Calculated properties

r²SCAN predicts that O on As's site in InAl3As4 (P-43m) (an ordered alloy) has a nearest-neighbour distance dNN of O (neighbour: Al), charge +1 of 1.84 Å, an O displacement from the ideal lattice site, charge state +1 of 0.64 Å, a nearest-neighbour distance dNN of O (neighbour: Al), charge -1 of 1.76 Å and an O displacement from the ideal lattice site, charge state -1 of 1.06 Å.